At the PET-OMat-S (machine-learned potential) level, Zn6S3Se2Te [P31m] shows a B0 of 58 GPa. According to MACE-MPA-0 (machine-learned potential), WNb3C3 [R3m] has a B0 of 272 GPa. At the HISS+SOC level, Mg2CdHgSe4 [I-4] shows a B0 of 53 GPa. According to GGA-PBEsol, PdRuAs [F-43m] has a B0 of 202 GPa. At the optB88-vdW level, AuBa2P [R3m] shows a B0 of 34 GPa. According to MACE-MPA-0 (machine-learned potential), ordered Ga0.5Al1.5NP [P3m1] has a B0 of 99 GPa. At the GGA-PBEsol level, Al2In4N3Sb3 [P3m1] shows a B0 of 67 GPa. According to GGA-PBEsol, MoTi2Si6 [C222] has a B0 of 175 GPa. According to PET-OMat-S (machine-learned potential), PdPtEu4 [C2/m] has a B0 of 18 GPa. According to PET-OMat-S (machine-learned potential), Zn4BaGeSi2 [P4/mmm] has a B0 of 60 GPa. According to SevenNet-0 (machine-learned potential), PbNb2 [I4/mmm] has a B0 of 128 GPa. According to MACE-MPA-0 (machine-learned potential), ZnAuCuZr [F-43m] has a B0 of 120 GPa. At the GGA-PBEsol level, Nb2WVC4 [P3m1] shows a B0 of 313 GPa. According to vdW-DF2, TaGaO4 [Cmmm] has a B0 of 172 GPa. According to r2SCAN meta-GGA, CoAl4 [I4/mmm] has a B0 of 116 GPa. At the GGA-PBEsol level, CaTi2Au3 [P4/mmm] shows a B0 of 108 GPa.